First-principles data

PtRu (P4/nmm, #129), neutral ruthenium vacancy, Ru-rich environment, 36 atoms per supercell / r²SCAN (remark: doubtful) / formation energy E_f 2.18 eV
Cu7Ag2 (C2/m, #12) / r²SCAN / formation energy per atom 0.07 eV atom⁻¹
PtTe2 (C2/m, #12) / rVV10 / average DOS within approximately ±0.4 eV of the Fermi level 0.378 states/eV per atom
ordered Cd0.5Hg0.5S (R-3m, #166), (10-10) surface, 7.1 Å thick layer / SG4 / electron affinity χ 4.53 eV